Task: estimate the r2SCAN molecular dynamics result for one impact of a neutral 5 eV H atom on monolayer of MoS2 (incident along the normal, on a line that passes 1.44 Å from S at the top and 1.89 Å from S at the top, slab at 0 K) (remark: not checked against measurements; one trajectory, not a mean).
Answer: exit angle of the transmitted H (from the normal) 26 degrees and scattering angle of the transmitted H (from its incident direction) 26 degrees